Calculated properties

PBEsol+D3(BJ) gives monoclinic ordered LiCl0.75Br0.25 (C2/m) a mean electron effective mass of 0.44 m_e. rSCAN predicts that Ge2Bi2Te5 (R3m) (+1.5% biaxial strain in the (0001) plane) has a mean electron effective mass of 0.32 m_e. AM05 gives tetragonal SnLi2Br4Cl2 (I4/mmm) a mean electron effective mass of 0.32 m_e. DFT-LDA gives defect stannite Ga2ZnSe4 a mean electron effective mass of 0.10 m_e. GFN1-xTB (tight binding) gives trigonal MoSeS (P-3m1) (-0.8% biaxial strain in the (0001) plane) (remark: doubtful: it relaxed to a cell whose proportions differ from the given one's by over 8%) a mean electron effective mass of 0.80 m_e. RPBE predicts that tetragonal Ti2PbSrO6 (P4/mmm) (-2.4% biaxial strain in the (001) plane) (remark: doubtful) has a mean electron effective mass of 0.66 m_e. r2SCAN+rVV10 gives trigonal Nb2CdSr3O9 (P-3m1) a mean electron effective mass of 0.94 m_e. RPBE gives GaAlP2 (P-4m2) (on the lattice of InAlP2) a mean electron effective mass of 0.11 m_e. r²SCAN gives orthorhombic In2LiNaSe4 (C222_1) a mean electron effective mass of 0.27 m_e. GGA-PBEsol predicts that monoclinic Ge2SiN4 (Cc) (-1.5% biaxial strain in the (100) plane) has a mean electron effective mass of 0.32 m_e. GGA-PBE predicts that monoclinic LiNa5F6 (C2/m) has a mean electron effective mass of 0.60 m_e. GGA-PBEsol gives orthorhombic Cu2CsCl3 (Cmcm) (+4.5% biaxial strain in the (001) plane, other dimensions held) a mean electron effective mass of 0.42 m_e.